- amorphous HfO2 with 6.7 F per nm², with adsorbed Cl2, 0.84 intact molecules per nm²: r2SCAN+rVV10 (remark: one small patch, and a learned potential made the glass; the surface is metastable, as it has a lower form) adsorbate charge state from Bader charge analysis (net charge, electron gain negative) -0.04 e, adsorption-induced vacuum level shift -0.11 eV